[MACE-MPA-0 (machine-learned potential)] (100) Al1 Ca1 Ga1 Zn2 surface in #44, 10.2 Å film: surface energy = 0.91 J/m²
[DFT-r2SCAN] (11-20) Br6 Cs1 Pb1 Tl1 surface in #149, 7.5 Å film: mean distance to the nearest neighbour = 2.785 Å, distance between the film's outermost nuclei = 6.856 Å, shortest distance between two atoms = 2.565 Å
[MACE-MPA-0 (machine-learned potential)] CaPdNiP2 in I-4m2: shear modulus (Hill average) = 43.10 GPa, Young's modulus (Hill average) = 114.9 GPa, elastic constant C11 = 177.8 GPa, elastic constant C12 = 59.55 GPa, elastic constant C13 = 94.06 GPa, elastic constant C33 = 190.2 GPa
[DFT-PBEsol] (110) Ag2 Bi1 Sb1 Se4 surface in #74, 14.3 Å film: surface energy = 0.32 J/m²
[DFT-r2SCAN] ZrSe3 in P21/m, Te substituting for Zr, 1 in 8: computed widest gap near the Fermi level = 0.636 eV, computed gap between filled and empty levels = 0.636 eV [lab value: undoped ZrSe3 (ZrSe3 type, P21/m): optical gap = 1.25 eV]
[PET-OMat-S (machine-learned potential)] Y4AgIn in P4/mmm, (110) surface, 5.0 Å film: surface energy = 0.81 J/m²
[PBEsol+DMFT] Cu1 Fe1 Ga2 Rh4 in #123, neutral iron vacancy defect, 32-atom cell: largest lasting moment of a d shell in the paramagnet = 2.967 μB, largest instantaneous moment of a d shell = 3.105 μB
[DFT-HSE06] ThPo2Br2 in C2/m, (001) surface, 13.5 Å film (remark: doubtful: the gap is so narrow that the bands may be crossed or inverted): computed smallest direct gap = 0.298 eV
[DFT-HSE06] alpha-Sr₂VO₄, platinum dopant on a vanadium site, 1 in 5: density of states within about 0.4 eV of the Fermi level = 0.000 states/eV per atom, net spin moment of the cell = 4 μB, largest spin moment on one atom = 0.805 μB
[DFT-HSE06] PdAuNiSn2 in P3m1, (11-20) surface, 6.5 Å film: computed band gap = 0.00 eV
[DFT-PBEsol] Ti3Nb13 in Amm2: density of states within about 0.4 eV of the Fermi level = 1.495 states/eV per atom
[DFT-HSE06] Hf2TiS6, neutral S vacancy in a sheet, 36-atom cell: electron affinity = 5.06 eV
[DFT-PBEsol] Al1 Ca2 Cu4 Ge3 in #21, gold dopant on a copper site (site 3 of 3), 1 in 12: density of states within about 0.4 eV of the Fermi level = 0.382 states/eV per atom
[DFT-HSE06] (100) Mn1 Pt2 Zr1 surface in #139, 6.0 Å film: net magnetic moment = 1.11 μB per atom
[DFT-PBEsol] LiBa2RuO6 in Fm-3m, (110) surface, 5.6 Å film: density of states within about 0.2 eV of the Fermi level = 0.336 states/eV per atom, spin polarisation near the Fermi level = 59.76 %, largest spin moment on one atom = 0.449 μB
[PET-OMat-S (machine-learned potential)] Co4 Ir2 Pt1 in #44: volume = 12.6 Å³ per atom